* Ca$_{4}$Al$_{4}$P$_{4}$CN$_{3}$ (space group No. 107): r²SCAN-L (remark: doubtful: it includes the strain energy of another functional's geometry) ΔH$_{f}$ -0.51 eV per atom
* ordered NaMg$_{0.5}$Hg$_{0.5}$F$_{3}$ (space group No. 146): r²SCAN ΔH$_{f}$ -2.81 eV per atom